We ran DFT-r2SCAN on LaRhPdSi2 (I-4m2) and found that its theoretical bandgap energy is 0.00 eV. When the point defect Fe_Ru (site 5 of 7) in trigonal Ru7Co5 (#156) (Fe doping level: 4.76%) is calculated with optPBE-vdW (remark: not the ground state), the electronic density of states near the Fermi level (within about 0.4 eV) is 1.150 states/eV per atom, the spin polarization around the Fermi energy is -10.96 %, the total magnetic moment per cell is 20.18 μB and the largest atomic spin magnetic moment is 1.784 μB. When monoclinic SrNi2F6 (#12) is calculated with DFT-HSE06, the strong optical absorption onset E_onset at 10 μm⁻¹ is 9.318 eV, the optical reflectance for 589 nm light is 3.050 %, the RI at 589 nm is 1.423, the k (589 nm) is 0.000, the RI at 193 nm is 1.534 and the k (193 nm) is 0.019. When monoclinic NbTi5C6 (#12) is calculated with DFT-r2SCAN, the electronic density of states near the Fermi level (within about 0.4 eV) is 0.199 states/eV per atom.